First-principles data

Formula & Space group & Method & Lattice constant a [Å] & Lattice constant c [Å] & Density [g/cm³] & Mean distance to the nearest neighbour [Å] & Shortest distance from S to its first shell of neighbours [Å] & Longest distance from S to its first shell of neighbours [Å] \\
\hline
CNbSSc & R3m, no. 160 & DFT-r2SCAN & 3.347 & 17.80 & 5.250 & 2.334 & 2.600 & 2.686 \\